Calculated properties

Pb2UO2(TeO3)3 (space group P2_1/c)
functional: hybrid DFT (HSE06)
calculated direct gap E_g^dir: 3.43 eV
calculated band gap with SOC: 3.23 eV

Zr3AuS (space group Cmcm)
functional: DFT (r2SCAN)
shear modulus G: 44.8 GPa
Young's modulus E: 121 GPa
ν: 0.35
D_calc: 8.28 g/cc
incompressibility K: 133 GPa
universal elastic anisotropy index: 1.1

EuZnSb2 (space group P4/nmm)
functional: r²SCAN+rVV10
average Eu Bader charge: 1.31 e
average Zn Bader charge: 0.23 e
average Sb Bader charge: -0.77 e

LaPdGeP (space group P4/nmm)
functional: DFT (r2SCAN)
mean imaginary part of the interband dielectric function from 800 to 2500 nm: 9.1

Mn3OF5 (space group C2/m)
functional: r²SCAN+U
elastic stiffness C46: 9.3 GPa

SrCaZn4 (space group F-43m)
functional: DFT (r2SCAN)
unscreened plasma frequency: 5.53 eV
root mean square (RMS) electron velocity on the Fermi surface: 6.64 ×10⁵ m/s
electrical resistivity times electron MFP: 11.5 ×10⁻¹⁶ Ω m²

Ag2ZnO4 (space group I4_1/a)
functional: DFT (r2SCAN)
V_zz at the Ag nucleus: 4.67 ×10²¹ V/m²
η of the EFG at Ag: 0.31
V_zz at the Zn nucleus: 9.73 ×10²¹ V/m²
η of the EFG at Zn: 0.00
magnitude of the Zn quadrupole coupling constant: 28.7 MHz
highest Zn NQR frequency: 8.61 MHz

Tl6WCl12 (space group R-3)
functional: r²SCAN+rVV10
average Tl Bader charge: 0.76 e
average W Bader charge: 2.36 e
average Cl Bader charge: -0.57 e

Pd2Ag4Au3 (space group C2/m)
functional: DFT (r2SCAN)
cell volume per atom: 16.8 Å^3/atom

Li3PaNp2Te6 (space group C2/m)
functional: r²SCAN+rVV10
absolute local spin moment on Pa including SOC: 1.23 Bohr magnetons
absolute local spin moment on Np including SOC: 3.76 Bohr magnetons
total spin magnetic moment with spin-orbit coupling: 9.66 μB per formula unit

Sc2Ni3Ge (space group P63/mmc)
functional: DFT (r2SCAN)
shortest Ni–Ge bond length: 2.44 angstrom
nearest-neighbour spacing d(Ni–Ni): 2.44 angstrom
shortest Sc–Ni bond length: 2.80 angstrom

BaPd2As2 (space group P4/mmm)
functional: DFT (r2SCAN)
unscreened plasma frequency: 4.19 eV
root mean square (RMS) electron velocity on the Fermi surface: 7.73 ×10⁵ m/s
electrical resistivity times electron MFP: 22.8 ×10⁻¹⁶ Ω m²
lowest plasma frequency ω_p: 3.04 eV
ħω_p (max): 4.66 eV
electrical resistivity times electron mean free path (ρ·λ) for transport along the best axis: 18.8 ×10⁻¹⁶ Ω m²

MgNiGe2O6 (space group C2/c)
functional: r²SCAN+U
largest magnetic moment from the spin density integrated over an atomic sphere: 1.71 Bohr magnetons

RbAgF4 (space group I4/mcm)
functional: DFT (r2SCAN)
energy separation between the two highest valence bands: 0.00 eV

Mn2GaS4 (space group Fd-3m)
functional: DFT (r2SCAN)
V_zz at the Mn nucleus: 1.32 ×10²¹ V/m²
η of the EFG at Mn: 0.00
magnitude of the Mn quadrupole coupling constant: 10.5 MHz
highest Mn NQR frequency: 3.16 MHz
V_zz at the Ga nucleus: 0.00 ×10²¹ V/m²
V_zz at the S nucleus: 7.76 ×10²¹ V/m²

Li13Sn5 (space group P-3m1)
functional: DFT (r2SCAN)
dip position in the reflection spectrum: 540 nm
reflectivity at the dip wavelength: 32 %

tetragonal Mn3Ge
functional: DFT (r2SCAN)
n(Mn 3d) per atom summed over filled states: 5.8
DOS-weighted average of E − E_F over occupied Mn 3d states: -2.80 eV
n(Ge 4s) per atom summed over filled states: 1.5
DOS-weighted average of E − E_F over occupied Ge 4s states: -10.04 eV
n(Ge 4p) per atom summed over filled states: 3.4
DOS-weighted average of E − E_F over occupied Ge 4p states: -4.38 eV

CrGeSe3 (space group P2_1/m)
functional: r²SCAN+rVV10 shifted to the HSE06 gap
refractive index (589 nm, 7° from c): 3.85
index of refraction along b at a wavelength of 589 nm: 5.25
refractive index at 589 nm nearly normal to the bc plane: 6.21

C20H11NO2 (space group C2/c)
functional: r²SCAN+rVV10
average C Bader charge: 0.14 e
average H Bader charge: 0.08 e
average O Bader charge: -1.19 e
average N Bader charge: -1.35 e

Ca2ZnAsP (space group Cmc2_1)
functional: DFT (r2SCAN)
elastic stiffness C44: 33.6 GPa
elastic stiffness C55: 44.2 GPa
elastic stiffness C66: 43.3 GPa

V3Co3Ga2 (space group Pn-3m)
functional: DFT (r2SCAN)
electronic density of states at the Fermi level N(E_F): 0.52 per eV per atom

Ba3ZnPtO6 (space group R-3c)
functional: DFT (r2SCAN)
average Ba Bader charge: 1.55 e
average Zn Bader charge: 1.26 e
average Pt Bader charge: 1.45 e
average O Bader charge: -1.23 e

C8H8Br2CoN2S2 (space group C2/c)
functional: r²SCAN+rVV10
first-order pressure coefficient of the electronic gap: -89.3 meV/GPa
calculated hydrostatic deformation potential of the gap (dE_g/dlnV): 1.12 eV
calculated dE_g^dir/d ln V: 0.72 eV
logarithmic volume derivative of the magnetic moment: 0.06
incompressibility K: 12.6 GPa

CrSi4P4 (space group P1)
functional: DFT (r2SCAN)
V_zz at the Cr nucleus: 1.33 ×10²¹ V/m²
η of the EFG at Cr: 0.48
magnitude of the Cr quadrupole coupling constant: 4.84 MHz
highest Cr NQR frequency: 2.51 MHz

YCu5Al7 (space group Imm2)
functional: DFT (r2SCAN)
unscreened plasma frequency: 4.65 eV
root mean square (RMS) electron velocity on the Fermi surface: 7.27 ×10⁵ m/s
electrical resistivity times electron MFP: 17.6 ×10⁻¹⁶ Ω m²
lowest plasma frequency ω_p: 4.03 eV
ħω_p (max): 5.38 eV
electrical resistivity times electron mean free path (ρ·λ) for transport along the best axis: 13.7 ×10⁻¹⁶ Ω m²

Eu2RhH7 (space group C2/c)
functional: DFT (r2SCAN)
unscreened plasma frequency: 0.23 eV
root mean square (RMS) electron velocity on the Fermi surface: 0.64 ×10⁵ m/s
electrical resistivity times electron MFP: 779 ×10⁻¹⁶ Ω m²
lowest plasma frequency ω_p: 0.15 eV
ħω_p (max): 0.29 eV
electrical resistivity times electron mean free path (ρ·λ) for transport along the best axis: 530 ×10⁻¹⁶ Ω m²

Ru5Si3 (space group Cm)
functional: DFT (r2SCAN)
cell volume per atom: 13.2 Å^3/atom

KIrHCl6 (space group P1)
functional: r²SCAN+rVV10
largest magnetic moment from the spin density integrated over an atomic sphere: 0.47 Bohr magnetons

LaY2Au (space group Pnma)
functional: DFT (r2SCAN)
shortest Y–Au bond length: 2.92 angstrom
shortest La–Au bond length: 3.02 angstrom

SrCaNi4Si2 (space group P-6m2)
functional: DFT (r2SCAN)
ε″ (interband, 3 eV): 7.1
ε″ (interband, 5 eV): 4.8

CoNiCuGa (space group F-43m)
functional: DFT (r2SCAN)
average Co Bader charge: 0.02 e
average Ni Bader charge: -0.26 e
average Cu Bader charge: -0.03 e
average Ga Bader charge: 0.28 e

Y12Ni6Si (space group Im-3)
functional: DFT (r2SCAN)
average Bader volume of Y: 19.9 Å³
average Bader volume of Ni: 25.7 Å³
average Bader volume of Si: 43.0 Å³